1. gaseous LuO, name: lutetium monoxide: binary-encounter-Bethe (BEB) theory on Hartree-Fock orbitals with an ωB97M-V threshold (remark: not checked against measurements; Hartree-Fock's electronic state may differ from DFT's) maximum total ionisation cross section by electron impact 6.55 Å², peak position of the electron-impact ionization cross section 74 eV
2. gaseous SeH(NMe2), name: (dimethylamido)hydridoselenium: binary-encounter-Bethe (BEB) theory on Hartree-Fock orbitals with an ωB97M-V threshold (remark: not checked against measurements) maximum total ionisation cross section by electron impact 12.0 Å², peak position of the electron-impact ionization cross section 70 eV